{"formula": "the reaction MoOI* → MoI* + O* on Si-terminated Mo5Si3(110)", "xc": "rev-vdW-DF2", "Mo-O distance in the transition state (breaking bond) [Å]": 3.49, "magnitude of the transition state's imaginary frequency (rigid slab) [cm-1]": 101, "net Bader charge on the adsorbate in the transition state [e]": -1.16, "zero-point correction to the forward barrier [eV]": -0.01}